Calculated properties

compound  space group  system  functional  remark  result
initially bare TiN(100), after 11.2 exchanges per nm² of N for 2 O  -  one impact of a neutral 25 eV Ar atom, incident along the normal, aimed at a point 0.1 Å from the highest Ti atom, on a line that passes 0.10 Å from Ti at the top and 1.69 Å from O 0.4 Å above the top, slab at 0 K  r²SCAN molecular dynamics  one trajectory, not a mean  maximum depth d_max of Ar below the topmost host atom (negative above it) -1.33 Å; r_min(projectile–O) over the trajectory 2.09 Å; r_min(projectile–Ti) over the trajectory 1.53 Å; max. recoil KE of any Ti slab atom 12.34 eV; max. recoil KE of any N slab atom 1.07 eV; max. recoil KE of any O slab atom 3.69 eV
a-CaMgSi₂O₆  -  reaction Ca-O + H2 → Ca-H + H-O of one molecule with one Ca-O bond, at one 2.45 Å bond picked for a low product, with the attacked Ca bonded to 5 O, and the leaving O to 1 Si, 1 Mg and 1 Ca at angles of 98° and 137° to the bond  transition-state theory on r²SCAN+rVV10  not checked against measurements; a learned potential made the glass; other bonds change too; includes the molecule's move from another atom, where it may react more easily; no tunnelling or back reaction  common logarithm of the preexponential factor A in s⁻¹ (T = 25 °C, zero-point contribution included) 12.0; common logarithm of the preexponential factor A in s⁻¹ (T = 400 °C, zero-point contribution included) 12.1; common logarithm of the preexponential factor A in s⁻¹ (T = 900 °C, zero-point contribution included) 12.0
adsorbate-free β-Si₃N₄(0001)  -  N atom (bonded to C and Ta) of intact adsorbed Ta(NtBu)(NEt2)3, areal coverage of 0.67 per square nanometer  HSE06 ΔSCF on r²SCAN+rVV10 geometries  its lab check passed, but had no case like this; the surface is metastable, as it has a lower form  N 1s binding energy (referenced to the vacuum level of the adsorbate-free surface, calibrated to one measured line) 403.12 eV; N 1s chemical shift referenced to the substrate's own N 1s line 0.46 eV
short-circuited W(110)/Hf₀.₅Zr₀.₅O₂(001)/W(110) capacitor with a polar Pca2_1 film  -  8 cation planes thick, ordered alloy, bcc W strained to fit the film, abrupt single-domain model, polarization counted from cubic fluorite, with Sr in place of all the outermost cations and 1 O removed for each outermost cation at its top interface, polarized toward the top interface, at the interface that the polarization points away from  r²SCAN+rVV10  not checked against measurements; the film became distorted at an interface  areal density of Zr(film)–W(electrode) contacts 13.9 per nm²; shortest Zr(film)–W(electrode) distance 2.96 Å; average Zr–W contact length (Zr in the film, W in the electrode) 3.44 Å
wurtzite AlN  P63mc  C on N's site next to Li on Al's site, charge 0, spin 1/2, about Cs symmetry, nucleus: Al with 4 N at 1.86 to 2.04 Å, 3.21 Å from the atom with the most spin, mean of 2 alike  r²SCAN on HSE06 geometries  this charge is never the stable one  ²⁷Al C_Q 7.45 MHz; site spin magnetisation (Voronoi-cell integration) 0.016 electrons
amorphous In-Ga-Zn oxide (In:Ga:Zn = 1:2:1)  -  O atom (neighbours Ga at 1.81 Å (which has 4 O), Ga at 1.86 Å (4 O), In at 2.21 Å (4 O); 2.58 Å from the defect) at an O vacancy holding two H (charge 0; as two H on metals; the missing O was bonded to 1 In, 1 Ga and 1 Zn; nearest metals Zn at 1.8 Å, Ga at 2.1 Å, In at 2.6 Å, Ga at 3.1 Å and Ga at 3.2 Å)  r²SCAN  not checked against measurements; a learned potential made the glass; with the core hole its sign may differ  initial-state O 1s binding energy relative to the average for oxygen in the defect-free film -0.04 eV; initial-state oxygen 1s core-electron binding energy minus that of the same atom without the defect -0.65 eV
gas-phase reaction CH3CH2NH2 → C2H4 + NH3  -  -  transition-state theory on ωB97M(2)//PBE0-D3(BJ) with Lindemann falloff  the same calculation in ωB97M-V missed its lab check on main-group rates  log10(k_uni/s⁻¹) at 300 °C, 100 Pa N₂ buffer gas -12.8
gaseous YCl3(py)  -  name: trichloro(pyridine)yttrium  G0W0@ωB97X-D3(BJ)//ωB97X-D3(BJ)  not checked against measurements  ionization energy of occupied level 1, counted from the highest, degenerate levels grouped 10.9 eV; ionization energy of occupied level 2, counted from the highest, degenerate levels grouped 11.1 eV; ionization energy of occupied level 3, counted from the highest, degenerate levels grouped 11.1 eV; ionization energy of occupied level 4, counted from the highest, degenerate levels grouped 11.2 eV; ionization energy of occupied level 5, counted from the highest, degenerate levels grouped 11.7 eV; ionization energy of occupied level 6, counted from the highest, degenerate levels grouped 12.0 eV
chlorine-passivated Si(100)-2×1 surface with one chlorine atom on each dimer atom  -  etch step Cl2(g) → Cl (on the site's neighbour Si and the site's own Sn) + Cl (on the site's own Sn), with the surface's Si-Sn (the named bond) parted (the first reaction of Cl2 near the Sn-Si back bond of (*Si)2SnCl2; once the site has reacted with 1 Cl2; Sn in place of the reacting Si atom), A_cell = 1.18 nm²  transition-state theory on HSE06-D3(BJ)//r²SCAN+rVV10  r2SCAN+rVV10 missed its lab check on barriers; a higher saddle may lie on the way; another bond may react more easily; includes the strain of a crowded layer  log10 of the rate of passage through the TS in s⁻¹ per free site from the gas-phase reactant at 1 Torr and 25 °C -12.0; log10 of the rate of passage through the TS in s⁻¹ per free site from the gas-phase reactant at 1 Torr and 250 °C -5.8; log10 of the rate of passage through the TS in s⁻¹ per free site from the gas-phase reactant at 1 Torr and 600 °C -2.4; log10 of the rate constant in s⁻¹ for reaction from the adsorbed state at 25 °C -5.8; log10 of the rate constant in s⁻¹ for reaction from the adsorbed state at 250 °C 1.8
SiBr₂N(CH₃)₂ on a tetragonal MoSi₂(110) surface terminated by both Mo and Si atoms  -  -  optB88-vdW//rev-vdW-DF2  the same calculation in rev-vdW-DF2 missed its lab check; some starts fell apart, so it may be short-lived  formation energy relative to CH₄(g), NH₃(g), SiH₄(g), HBr(g) and H₂(g) -2.13 eV
grain boundary diffusion of Mg along the Σ5 (210)[001] symmetric tilt grain boundary in fcc Ir  -  -  r²SCAN  this method missed its lab check  ΔE for moving the solute from its most stable bulk Ir site to the segregation site (negative = downhill) -0.52 eV
gaseous PtF4  -  name: platinum tetrafluoride  binary-encounter-Bethe (BEB) theory on G0W0 levels//ωB97X-D3(BJ)  not checked against measurements  k_ion (Maxwellian electrons, k_BT = 2 eV) 3.8e-17 m³/s; k_ion (Maxwellian electrons, k_BT = 3 eV) 5.6e-16 m³/s; k_ion (Maxwellian electrons, k_BT = 5 eV) 5.9e-15 m³/s; k_ion (Maxwellian electrons, k_BT = 10 eV) 4.4e-14 m³/s
a-InZnO (In:Zn = 5:1)  -  In atom (bonded to 5 O; 3.49 Å from the defect) at two interstitial H from a split H2 (charge 0; as one H on metal and a hydroxyl; the metals nearest to either H are In at 1.8 Å, Zn at 2.3 Å, In at 2.6 Å, In at 2.8 Å and In at 3.2 Å)  LAK on r²SCAN geometries  such values missed their lab check, which had only other elements; a learned potential made the glass  C_Q(¹¹⁵In) 184 MHz
Si at the coincidence-site interface joining Cu(001) to TiN(001)  -  solute on an Cu site, 0.8 Å from the interface, 0.83 nm²/solute, 13:9 matched surface cells, rotated 33.7°, TiN strained by 1.5%/1.5%  r²SCAN  not checked against measurements; an idealized interface, with no sites tried inside the TiN  solute segregation energy, referenced to a substitutional site in bulk Cu (negative values favour segregation) -0.11 eV
hydroxylated alpha-Al₂O₃ (0001) surface with 15.3 bridging OH groups per square nanometre  -  reaction O-H* + V(NMe2)4 → O-V(NMe2)3* + HNMe2 (first ligand exchange), in-plane supercell area 1.37 nm²  rev-vdW-DF2//r²SCAN+rVV10  r2SCAN+rVV10 missed its lab check on barriers  energy barrier measured from the adsorbed state 1.15 eV; saddle-point energy relative to the separated reactants 0.49 eV; reverse activation barrier measured from the adsorbed final state 1.67 eV; overall energy barrier including desorption (largest rise from any state to a later one) 1.15 eV
interstitial H near the interface of HfO2 on GaAs(110)  -  0.0 Å into the GaAs from interface 2, the lower (110) face of GaAs against HfO2, bonded to 1 H at charge +1, bonded to 1 Hf at charge -1, Fermi level at the VBM of GaAs, against H2 molecules  r²SCAN  one site in one model; the defect moves or rebonds away from this site; not checked against measurements  E_f (q = +1) 0.09 eV; E_f (q = 0) 1.06 eV